First-principles data

bare (111) surface of cubic bixbyite In2O3, etch step *OH + *OH → *O + H2O(g) (H2O forming from OH and a neighbouring OH; once the site has reacted with 2 HCl), 1.78 nm² supercell by rev-vdW-DF2//r2SCAN+rVV10 (remark: not checked against measurements; the initial surface may have a lower form; the product is barely a minimum) => reaction energy to the pre-desorption adsorbed state 1.35 eV
otherwise clean GaN(10-10), with one Si atom in the nearest like top site that isn't bonded to the site, reaction CH3* + H* → CH4(g) (recombinative desorption) at two bonded surface atoms (Ga-CH3 and N-H), 1.32 nm² cell by ωB97M-V//r2SCAN+rVV10 (remark: not checked against measurements) => reaction energy including product desorption 1.75 eV, pre-desorption reaction energy (to adsorbed products) 1.46 eV, ΔE_des of the gaseous product 0.30 eV
*CHOH → *CH + *OH on the Al-terminated (100) facet of NiAl by optB88-vdW//rev-vdW-DF2 (remark: not checked against measurements) => reaction energy E_rxn, non-interacting separate adsorbates -2.13 eV
CH3C(CH)(CH2)NH2(ads) → CH3C(C)(CH2)NH2(ads) + H(ads) on the Pt(111) surface by optB88-vdW//rev-vdW-DF2 (remark: not checked against measurements) => reaction energy E_rxn, non-interacting separate adsorbates 0.15 eV